Q: What does DFT-HSE06 give for interstitial H near the interface of GeO2 on Ge(111) (5.8 Å into the amorphous GeO2 from interface 1, bonded to 1 O at charge +1, bonded to 1 O at charge -1) (remark: one site in one model; one charge is only metastable; includes a wider rearrangement of the stack; the H stays a proton, with its electrons on the stack's own atoms; its depth differs with its charge; this method missed its lab check)?
A: The +1/0 trap level above the germanium valence band edge is 1.24 eV, the Ec − E(+1/0), Ge is -0.58 eV, the (+1/0) charge transition level above the VBM of amorphous GeO2 is 4.71 eV, the EC − Et (+1/0, a-GeO2) is 0.48 eV, the +1/-1 trap level above the germanium valence band edge is 0.81 eV and the Ec − E(+1/-1), Ge is -0.14 eV.

Task: estimate the TASK result for interstitial O near the Al2O3/Ge(001) interface (0.5 Å into the Ge from interface 2, the lower (001) face of Ge against Al2O3, bonded to 3 Ge at charge 0, bonded to 1 Al + 2 Ge at charge -2) (remark: one site in one model; a metastable level in HSE06; includes a wider rearrangement of the stack; the defect moves or rebonds away from this site; not converged with the cell's size; its depth differs with its charge; the same calculation in HSE06 missed its lab check).
Answer: -1/-2 trap level above the germanium valence band edge 0.73 eV

Q: What does TASK give for V_Ge near the HfO2/Ge(001) interface (3.2 Å into the germanium beneath its HfO2-covered top (001) surface (interface 1), position bonded to 4 Ge) (remark: one site in one model; includes a wider rearrangement of the stack; an unsure charge correction; the same calculation in HSE06 missed its lab check)?
A: The +2/+1 trap level above the germanium valence band edge is 0.51 eV.